Zr6CoSb2 [P-62m, No. 189] by DFT (r2SCAN) → calculated electronic band gap E_g with SOC included 0.00 eV
TiTeSe [C2/m] by hybrid DFT (HSE06) → calculated electronic band gap E_g with SOC included 0.00 eV
FeNi6Sb [P-6m2, No. 187] by DFT (r2SCAN) → calculated electronic band gap E_g with SOC included 0.00 eV
TaW [Cm, No. 8] by DFT (r2SCAN) → calculated electronic band gap E_g with SOC included 0.00 eV
YHfCu2 [P4/mmm, No. 123] by DFT (r2SCAN) → calculated electronic band gap E_g with SOC included 0.00 eV
AsTeSe3 [P2_1/m, No. 11] by hybrid DFT (HSE06) → calculated electronic band gap E_g with SOC included 0.00 eV
K4BiIn3O8 [R-3m] by DFT (r2SCAN) → calculated electronic band gap E_g with SOC included 1.93 eV
Hf6Cu7Zn16 [Fm-3m, No. 225] by DFT (r2SCAN) → calculated electronic band gap E_g with SOC included 0.00 eV
YPd5Sb [P4/mmm, No. 123] by hybrid DFT (HSE06) → calculated electronic band gap E_g with SOC included 0.00 eV
V3WIr6 [P2_1/m, No. 11] by DFT (r2SCAN) → calculated electronic band gap E_g with SOC included 0.00 eV
Ni2MnIrO8 [Cmmm, No. 65] by r2SCAN+U → calculated electronic band gap E_g with SOC included 0.00 eV
Ag3IrCl7 [Cm] by r2SCAN+rVV10 → calculated electronic band gap E_g with SOC included 0.00 eV
WFeIr2 [I4/mmm] by DFT (r2SCAN) → calculated electronic band gap E_g with SOC included 0.00 eV
KCmNb6Cl18 [R3, No. 146] by r2SCAN+rVV10 → calculated electronic band gap E_g with SOC included 1.18 eV
W2CrMn3 [R-3m, No. 166] by DFT (r2SCAN) → calculated electronic band gap E_g with SOC included 0.00 eV
Li4Tb3BiS8 [R-3m, No. 166] by hybrid DFT (HSE06) (remark: 4f levels left out) → calculated electronic band gap E_g with SOC included 2.62 eV